With GGA-PBEsol, we obtain for vacancy-mediated molybdenum diffusion on the tantalum sublattice in theta-TaN (path: the lowest for long-range travel within one plane) (remark: a rival form or path lies close; not checked against measurements) a lowest eigenvalue of the saddle-point elastic dipole tensor relative to the orientation-averaged ground state (positive for lattice expansion) of 3.1 eV, a second-largest eigenvalue of the migration dipole tensor P_sad − ⟨Pgs⟩, ground state averaged over its orientations, positive sign for dilation of 11.0 eV and a largest principal value of the saddle-point elastic dipole tensor relative to the orientationally averaged ground-state dipole tensor (positive for lattice expansion) of 17.0 eV.
With r²SCAN, we obtain for O on N's site next to Y on Al's site in wurtzite AlN in P63mc (charge +1) an Al Bader charge averaged over 3 atoms located 2.4 Å from the center of the defect of 2.40 e, a Bader charge on a single N atom at 2.7 Å from the defect centre of -2.28 e, a Bader charge of one N atom 2.8 Å from the defect center (lower value of the 2 types at that distance) of -2.39 e, a mean net Bader charge of 2 nitrogen atoms located 2.8 Å from the center of the defect (algebraically higher of 2 site types there) of -2.26 e, a N Bader charge averaged over 2 atoms located 3.1 Å from the center of the defect of -2.40 e and a N Bader charge averaged over 2 atoms located 3.2 Å from the center of the defect of -2.40 e.
With TASK on r2SCAN+rVV10 geometries, we obtain for germanium-doped 2H-WS₂ (P63/mmc) at a doping level of 7.7×10²⁰ atoms/cm³ (2.08% S-site substitution) (3D bulk layered phase, charge-neutral ordered dopants, undoped r2SCAN+rVV10 cell, 3m dopant site, no spin-orbit) (remark: not checked against measurements; another form is close in energy, and other methods may prefer it) a calculated average energy above Ev of the dopant-induced gap band in the minority-spin channel of 0.15 eV, a calculated minimum energy E_min of the impurity-derived minority-spin gap states (vs. VBM) of 0.10 eV, a calculated E_top − E_VBM of the minority-spin in-gap impurity band of 0.25 eV, a filling fraction of the minority-spin dopant-induced band in the bandgap of 2 %, a proportion of the impurity-induced minority-spin gap states residing on germanium of 16 % and an in-gap IB weight on the NN atoms of Ge (minority spin, ↓) of 43 %.
Calculations on carbon replacing oxygen adjacent to copper in an interstitial position in α-quartz SiO₂ in P3₂21 (total magnetization (μB): 1 for q = 0, 0 for q = -1, metastable minimum for q = 0) with r2SCAN + one-dimensional multiphonon theory with HSE06 coupling (remark: one vibration describes it poorly; other routes probably dominate; such values missed their lab check badly, and real capture can be far faster) yield a direct multiphonon-emission cross section for conduction-band electron capture at 300 K, q = 0 of 3.9e-24 cm².
Calculations on Ar at a vacancy trap on the Au sublattice of AuAl₂ intermetallic in Fm3̄m (Ar adjacent to 8 Al) with r²SCAN (remark: not checked against measurements) yield an interstitial Ar–vacancy binding energy without zero-point correction (positive = attractive) of 2.52 eV and an interstitial Ar–vacancy binding energy including zero-point energy (positive = attractive) of 2.53 eV.
Calculations on S migration (inward) at PtSi(011) (Si termination) (in the b < a < c setting, S surface density 1.3 atoms/nm², from the most stable site in the top 2.37 Å to the most stable site 2.37 to 4.73 Å below the surface) with r2SCAN+rVV10 on rescaled rev-vdW-DF2 geometries (remark: not checked against measurements; a host atom moved far off its site; metastable, as a structure with a displaced host atom lies lower; the saddle leads to a state with a displaced host atom; not the effective barrier, as the route passes a lower minimum that would trap the atom) yield a transition-state energy relative to the initial state, excluding zero-point energy of 0.92 eV.
With PBEsol ΔSCF on r2SCAN+rVV10 geometries, we obtain for a surface Mo atom (bonded to 2 O and 10 Mo, and to N of the adsorbate; 1.0 Å below the adsorbate-free surface's top heavy atom) beside the adsorbed product of the step SiH3(NiPr2) → SiH3* + NiPr2* on O-covered Mo(110) (0.50 ML, threefold sites, 2×1) (surface concentration Γ = 0.89 nm⁻²) (remark: its lab check passed, but had no case like this; the product may have lower forms) a binding energy of the Mo 3d5/2 photoemission line (zero at the Fermi level, calibrated using one measured line) of 228.30 eV and a Mo 3d5/2 binding energy shift relative to the substrate peak of 0.41 eV.
With ωB97M-V/SMD//B3LYP-D4, we obtain for aqueous germanium–germanium bond oxidation in the GeH₂(GeH₃)–GeH₃ cluster model of Ge with HO₂⁻ as the oxidant (1 mol/L etchant, direct one-step oxidation, no extra explicit H2O) (remark: this method missed its lab check; with so few waters the separated reactants lie too high, so the etchant seems too reactive) a free energy of the pre-reaction complex with respect to the isolated reactants at 25 °C of 23.6 kJ/mol, an activation Gibbs energy ΔG‡ with respect to separated reactants, 2 Ge–O bonds forming as Ge–Ge and O–O bonds break, 25 °C of 88.8 kJ/mol and a Gibbs energy ΔG of the post-reactive complex relative to the reactants at infinite separation (25 °C) of -323.4 kJ/mol.
With PBEsol on HSE06 geometries, we obtain for boron replacing silicon adjacent to a silicon vacancy in β-SiC (3C polytype, charge -1, spin 1, about Cs symmetry, nucleus: Si with 4 C at 1.85 to 1.90 Å, 3.72 Å from the atom with the most spin, mean of 4 alike) (remark: the ground state is unsure; may be spin-contaminated) a net spin within the atom's Voronoi cell of 0.011 electrons.
With DD-RSH-CAM, we obtain for gold in an interstitial position in luzonite Ga₃AlAs₄ (ordered alloy) (remark: a lower state may be missing; this method missed its lab check) a q_max (stable charge states) of 1 e and a lower limit of the stable charge states of -1 e.
Calculations on an antiparallel bilayer of GaSe-type AlS on PtS2 in AbC CbbC stacking (sites labeled bottom to top, uppercase for anions and lowercase for cations, strained to the same lattice parameter) with optB86b-vdW (remark: not checked against measurements) yield an energy relative to AbC AccA stacking of 77.23 meV per unit cell, an interlayer gap Δz between the interfacial atomic planes of 3.686 Å and an electrostatic potential offset between vacuum plateaus (top minus bottom) of 78.6 mV.
With r2SCAN+rVV10, we obtain for the band of the Zn-O stretch of O bonded to Ga, In and Zn (mixed with the In-O stretch of O bonded to Ga, In and Zn; skeletal bend at Ga bonded to five O; one mode per cell) at the reacting site before the step O-H* + O-ZnEt* → (O)2Zn* + C2H6 (earlier: ZnEt2 binds at O-H and loses Et as C2H6) on amorphous InGaZnO₄ with a surface OH density of 6.9 nm⁻² (in-plane cell area of 1.2 nm²) (remark: one small patch, and a learned potential made the glass) a mean internuclear distance r of the bonds taking part in the stretch of 1.874 Å, a longitudinal interatomic force constant (Cartesian IFC) of the bond of 11.4 eV/Å² and a contribution of the assigned motion to the band of 41 %.
With r2SCAN on HSE06 geometries, we obtain for Sc on Hf's site next to Si on Hf's site in HfZrO4 in Pc (polar orthorhombic phase, Hf and Zr in alternate (001) planes, charge 0, spin 1/2, about C1 symmetry, nucleus: Zr with 7 O at 2.01 to 2.50 Å, 2.5 Å from the atom with the most spin) (remark: a lower, rearranged state exists; the isotropic part is numerically unsure by about 3 MHz; the isotropic part lacks core polarization; in a test radical the isotropic part was over 25% off the all-electron value) an isotropic component of the ⁹¹Zr hyperfine tensor of 2.19 MHz.
Calculations on gaseous LaCp2(SH) (name: bis(cyclopentadienyl)(sulfanyl)lanthanum) with G0W0@ωB97X-D3(BJ)//ωB97X-D3(BJ) (remark: not checked against measurements) yield a vertical ionization energy from occupied level 1 (counted from the HOMO, degenerate levels as one) of 8.5 eV, a vertical ionization energy from occupied level 2 (counted from the HOMO, degenerate levels as one) of 8.7 eV, a vertical ionization energy from occupied level 3 (counted from the HOMO, degenerate levels as one) of 8.8 eV, a vertical ionization energy from occupied level 4 (counted from the HOMO, degenerate levels as one) of 9.1 eV, a vertical ionization energy from occupied level 5 (counted from the HOMO, degenerate levels as one) of 9.3 eV and a vertical ionization energy from occupied level 6 (counted from the HOMO, degenerate levels as one) of 12.4 eV.
With r2SCAN+rVV10, we obtain for SiH2(NHtBu)2 adsorbed on bare wurtzite ZnO(10-10) (coverage 0.54 per nm², intact) (remark: at best metastable, as a reacted form is lower in r2SCAN+rVV10) a slab deformation energy of 1.31 eV, an adsorbate preparation energy of 4.19 eV, an interaction energy of the deformed adsorbate and surface of -8.54 eV and a nonlocal correlation contribution to the adsorption energy (dispersion) of -0.74 eV.
Calculations on a surface O atom (bonded to 3 In, and to Hf of the adsorbate; 0.7 Å below the adsorbate-free surface's top heavy atom; one of 2 alike) beside reacted HfCl4 (split into Cl3Hf (on In and O) and Cl (on In)) on bixbyite (Ia-3) In₂O₃ with a hydroxylated (111) face carrying bridging OH at an areal density of 3.4 nm⁻² (surface concentration Γ = 0.56 nm⁻²) with HSE06 ΔSCF on r2SCAN+rVV10 geometries (remark: its lab check passed, but had no case like this; other products may be lower) yield an EB(O 1s) (adsorbate-free surface E_vac = 0, calibrated to one experimental line) of 534.26 eV and an O 1s binding energy shift relative to the substrate peak of 0.43 eV.